Calculated properties

r2SCAN meta-GGA predicts that ZrNb₃C₄ in R3̄m, rhombohedral has a surface energy of the most stable facet and termination in the C-rich limit of 1.59 J m-2 and a work function Φ for the most stable facet and termination at the C-rich limit of 3.48 eV.
r2SCAN meta-GGA predicts that ScMnSi in Pnma, orthorhombic has a rigidity modulus of 72 GPa and a modulus of elasticity in tension of 172 GPa.
r2SCAN meta-GGA gives Li7Mo12S16 in P1 a volumetric mass density of 4.82 g/cc, an E_compound − E_competing phases of 4 meV per atom, an atomisation energy per atom of 4.65 eV per atom and an electronic DOS g(EF) of 0.28 per eV per atom.
r²SCAN+rVV10 predicts that HfTi₄N₄ in C2/m, monoclinic has a calculated bandgap energy of 0.00 eV.
TASK predicts that Ag₂MgGeO₄ in I4̄, tetragonal has a calculated smallest vertical gap minus fundamental gap at the TASK level of 0.17 eV.
r2SCAN meta-GGA predicts that CeTi₂O₆ in C2/m, monoclinic has a calculated Eg^dir of 2.27 eV. When CeTi2O6 (C2/m) is measured, the band gap is 2.7 eV.
rev-vdW-DF2 gives CdI2-type MgI₂ in P3̄m1, trigonal a formation enthalpy of -1.09 eV per atom. Experimentally, MgI2 (P-3m1) has a formation enthalpy of -364 kJ/mol (trigonal).
r2SCAN meta-GGA predicts that CrIr2Zn in P4/mmm has a B0 of 234 GPa.
r2SCAN meta-GGA gives Sc₃Rh₂In₃ in P6̄2m, hexagonal a rigidity modulus of 42 GPa and a modulus of elasticity in tension of 111 GPa.
linear response in r²SCAN predicts that Cu3Sn in P63/mmc has an electron-phonon mass enhancement parameter λ at the r2SCAN level of 0.31.
HSE06 hybrid DFT gives CaLaCrMoO6 in Pc a formation enthalpy of -2.72 eV per atom.
r2SCAN meta-GGA gives Ti6C5F in C2/m a formation enthalpy of -1.27 eV per atom.